Calculated properties

| crystal | space group | case | theory | remark | result |
|---|---|---|---|---|---|
| ReMoS3Se | #25 | +1.6% uniaxial strain along [010] | optB88-vdW | - | density of states within about 0.4 eV of the Fermi level 0.439 states/eV per atom |
| VNb2TaO8 | P2/m | -1.5% biaxial strain in the (100) plane | DFT (PBEsol) | - | density of states within about 0.4 eV of the Fermi level 0.435 states/eV per atom; spin polarisation near the Fermi level 33.86 %; largest spin moment on one atom 1.660 μB; energy relative to the unstrained cell 3.370 meV/atom; mean in-plane stress, positive in tension -3.209 GPa |
| Cu5Ni5La2 | #38 | -4.5% biaxial strain in the (001) plane | optB88-vdW | - | density of states within about 0.4 eV of the Fermi level 0.516 states/eV per atom |
| RbNb2O6 | Fd-3m | on the lattice of RbW2O6 | PW91 | - | density of states within about 0.4 eV of the Fermi level 0.542 states/eV per atom |
| Co2FeMoP2 | #189 | +3% uniaxial strain along [0001], other dimensions held | DFT (PBE) | - | density of states within about 0.4 eV of the Fermi level 0.763 states/eV per atom; spin polarisation near the Fermi level -17.92 %; largest spin moment on one atom 1.905 μB; energy relative to the unstrained cell 10.88 meV/atom; uniaxial stress, positive in tension 9.585 GPa |
| HgZnNi2Sb4 | #164 | - | DFT (r2SCAN) | - | density of states within about 0.4 eV of the Fermi level 0.364 states/eV per atom |
| Ti6HfC7 | #166 | -3% biaxial strain in the (0001) plane | DFT (PBE) | - | density of states within about 0.4 eV of the Fermi level 0.163 states/eV per atom; energy relative to the unstrained cell 33.69 meV/atom; mean in-plane stress, positive in tension -17.65 GPa |
| Ta2Mo2SeTe7 | Pm | - | rVV10 | - | density of states within about 0.4 eV of the Fermi level 0.488 states/eV per atom |
| Ni2Ti2GeSi | #31 | - | DFT (LDA) | doubtful: the average over energy may be far from the value at the Fermi level itself, and can even change the other way | density of states within about 0.4 eV of the Fermi level 0.520 states/eV per atom |
| Nb2S5 | Pbam | at 7.5 GPa | DFT (r2SCAN) | - | density of states within about 0.4 eV of the Fermi level 0.367 states/eV per atom |
| MoHfSi | #62 | +6.75% shear strain between [010] and [001] | DFT (PBEsol) | - | density of states within about 0.4 eV of the Fermi level 0.433 states/eV per atom; energy relative to the unstrained cell 30.21 meV/atom; shear stress 8.823 GPa |
| VMoS4 | #164 | +1% uniaxial strain along [1-100], other dimensions held | DFT (PBE) | - | density of states within about 0.4 eV of the Fermi level 0.290 states/eV per atom; spin polarisation near the Fermi level -17.65 %; largest spin moment on one atom 0.635 μB |